DFT results

According to HSE, BaMgTe2 in P4/mmm (remark: doubtful: the cell and its end members may not have kept one structure) has a ΔH_mix relative to BaTe (Fm-3m) and MgTe (Fm-3m) of 256.8 meV/atom. At the HSE level, Ba3MgTe4 in Pm-3m (remark: doubtful: the cell and its end members may not have kept one structure) shows a ΔH_mix relative to BaTe (Fm-3m) and MgTe (Fm-3m) of 160.5 meV/atom.